Simulation summary

| formula | space group | case | method | remark | result |
|---|---|---|---|---|---|
| nickel silicide NiSi | Pnma | interstitial-substitutional H-O pair, with O replacing Ni and displaced from the ideal lattice site,, MnP prototype, 96-site cell, d = 2.68 Å, non-overlapping host neighbour shells, H neighbours: 3 Ni + 1 Si, O neighbours: 3 Si | RPBE on rescaled r2SCAN geometries | not checked against measurements; may include binding to the vacancy beside O | binding energy (positive if they attract) 0.025 eV |
| gallium phosphide GaP | F-43m | Zn_Ga at the P core of the 30° Shockley partial dislocation, Burgers vector 1/6⟨112⟩, line along ⟨110⟩, glide plane (111), core structure: glide set, with its core atoms paired along the line, one defect per 15.4 Å of line | DFT-r2SCAN | this method missed its lab check in Si; includes the potential of a charged line, which depends on the cell | binding energy to the dislocation (positive if they attract, charge -1) 0.41 eV |
| rutile GeO2 | P42/mnm | Fe on the Ge site (Fe_{Ge}), charge 0, spin 1, approx. D2h | r2SCAN on HSE06 geometries | - | net spin on all the Fe atoms 1.76 electrons; net spin on all the Ge atoms 0.00 electrons; net spin on all the O atoms 0.25 electrons |
| P substituting for Al at the Σ5 (310)[001] symmetric tilt grain boundary in θ-CuAl2 | - | 1.1 at/nm² of solute | RPBE | not checked against measurements; may include another fault beside the boundary | segregation energy from the same sort of site in bulk CuAl2 (negative if bound) (most stable site) -0.50 eV |